Crystal  Symmetry  Theory  Remark  top zone-centre optical mode [cm⁻¹]
ScTaNb  P3m1  MACE-MPA-0 (machine-learned potential)  without LO-TO splitting  150